When BaPo in Fm-3m is calculated with PBEsol+D3, the longitudinal wave velocity of the polycrystalline aggregate is 2.892 km s⁻¹, the transverse sound velocity vt of the polycrystalline aggregate is 1.612 km s⁻¹ and the θD^el is 152.6 K.
When Be substituting for Ir in MoIr3 in P63/mmc (1 in 18) is calculated with PET-OMAD-S (machine-learned potential), the substitutional energy is 0.61 eV.
When SnRb2I6 in P2_1/c is calculated with PBEsol, the conduction-band effective mass is 0.43 m₀.
When Mn on the Cr site (MnCr) (13-fold site) in RhCr5 in P4/mmm (1 in 20) is calculated with r2SCAN (remark: doubtful), the a-axis lattice constant is 2.977 Å, the lattice constant c is 9.006 Å, the mean dopant-site bond length (CN = 13) is 2.744 Å and the relative change in volume per atom is 0.587 %.
When In2Se5 in C2/m is calculated with B3PW91, the calculated VBM–CBM gap is 1.93 eV.
When Zn on the Mg site (ZnMg) in Pd9Mg2Ca in P4/mmm (1 in 4) is calculated with r2SCAN, the substitutional energy is 0.66 eV.
We ran SevenNet-0 (machine-learned potential) on Mg4ScRh5 in P4/mmm and found that its cell volume per atom is 15.7 Å3/atom.
We ran LDA on Ba on the Rb site (BaRb) (6-fold site) in RhRb3H6 in Fm-3m (1 in 12) (remark: doubtful: it includes the strain energy of another functional's geometry) and found that its substitutional energy is 0.91 eV.
We ran rVV10 on Pt2TiTa2Se10 in Cm and found that its E_f is -0.62 eV/atom.
When NiCu3V4 in Fmm2 is calculated with r2SCAN, the E_f is 0.06 eV/atom.
When GaSb (100) in I-4m2 (13.6 Å film) is calculated with LDA, the density of states within about 0.2 eV of the Fermi energy is 0.461 states/eV per atom.
When Ta2MoZn2 in P4/mbm is calculated with AM05, the density of states within about 0.4 eV of the Fermi energy is 0.647 states/eV per atom.
When Mn substituting for Ag in LaAgO in P4/nmm (1 in 8) is calculated with r2SCAN, the a-axis lattice constant is 4.038 Å, the lattice constant c is 7.909 Å, the mean dopant-site bond length (CN = 5) is 2.956 Å and the relative change in volume per atom is 0.536 %.
We ran r²SCAN+SOC on the (110) surface of MoRuAl in I4mm (8.3 Å film) and found that its calculated VBM–CBM gap is 0.00 eV.
When a 2D slab of As2S2Se in P2_1/c (2 layers) is calculated with HSE06+D3, the cleavage energy is 0.22 J/m2.
We ran r²SCAN+D4 on S on the Se site (SSe) (site 3 of 3) in enargite-type Cu3PSe4 (1 in 16) and found that its substitutional energy is -0.37 eV.
When Cu4Ni3 in R3m is calculated with rev-vdW-DF2, the density of states within about 0.4 eV of the Fermi energy is 0.944 states/eV per atom, the spin polarization ratio near the Fermi energy is -20.78 % and the maximum local spin moment is 0.425 μB.
When Pt2NbS3Te3 in Cm is calculated with PBEsol+DMFT, the largest persistent d-electron local moment in the paramagnet is 0.223 μB, the largest instantaneous d-shell magnetic moment is 1.731 μB and the quasiparticle mass renormalization is 1.071.
We ran HSE03 on a (110)-oriented film of Al2NiIr2Ru3 (about 8 Å thick (on the ordered crystal's own axes)) and found that its calculated VBM–CBM gap is 0.00 eV.
We ran HSE06 on Ir on the Pt site (IrPt) (site 1 of 3) in Pt2BaP3 in P2_1/c (1 in 8) (remark: doubtful: it includes the strain energy of another functional's geometry) and found that its substitutional energy is 0.85 eV.
When Tl2YNaCl6 (11-20) in R-3 (7.5 Å film) is calculated with HSE06, the average nearest-neighbor distance is 2.662 Å, the separation of the film's two opposite outermost atomic planes is 7.005 Å and the smallest interatomic separation is 2.513 Å.
When a (11-20)-oriented film of Pd2AsTe (about 8 Å thick, with S for the outermost Te) is calculated with HSE06, the calculated VBM–CBM gap is 0.00 eV.
We ran LDA on AuNi8 in I4/mmm and found that its density of states within about 0.4 eV of the Fermi energy is 1.620 states/eV per atom, its spin polarization ratio near the Fermi energy is -57.65 % and its maximum local spin moment is 0.579 μB.
We ran r²SCAN+D4 on anti-K2NiF4-type K4OBr2 (100) (10.2 Å film) and found that its EA is 1.20 eV.
When a 2D slab of MoWO6 in Pm (1 layer) is calculated with LDA (remark: doubtful), the EA is 7.83 eV.
When Bi2TiHf3P2 (11-20) in P3m1 (9.4 Å film) is calculated with PBEsol, the E_surf is 1.66 J/m2.
We ran GFN1-xTB (tight binding) on W3Se5S in Cm (remark: doubtful: it relaxed to a cell whose proportions differ from the given one's by over 8%) and found that its hole conductivity effective mass (directional harmonic mean) is 0.702 m₀, its modulus of rigidity (Hill average) is 39.67 GPa, its Hill-averaged Young's modulus is 96.22 GPa, its highest phonon frequency at q = 0 for the cell used in the calculation is 387.1 cm⁻¹, its mixing enthalpy with respect to R3m WS2 and R3m WSe2 is -10.14 meV atom⁻¹ and its ν (Hill average) is 0.213.
When AgBa2SbO6 in I4/m is calculated with LDA (remark: doubtful), the average high-frequency dielectric constant is 7.916 and the n∞ (orientational average) is 2.813.
When Sb on the Mg site (SbMg) in Mg2PN3 in Cmc2_1 (25% Sb) is calculated with WC (remark: doubtful: the moment doesn't fit the electron count, so bands are partly filled on this k-mesh), the M_tot per cell is 0.634 μB and the maximum local spin moment is 0.306 μB.
We ran PBEsol on the (100) surface of VHfTaC3 in I4mm (4.7 Å film) and found that its density of states within about 0.2 eV of the Fermi energy is 0.572 states/eV per atom.
We ran HSEsol on Pt2GdSi2 (100) in P4/nmm (8.3 Å film) and found that its density of states within about 0.2 eV of the Fermi energy is 0.212 states/eV per atom, its spin polarization ratio near the Fermi energy is 16.48 % and its maximum local spin moment is 7.111 μB.
We ran r²SCAN+SOC on Na substituting for Ca in CaHf3N4 in P63/mmc (1 in 6) (remark: doubtful: it includes the strain energy of another functional's geometry) and found that its substitutional energy is 1.07 eV.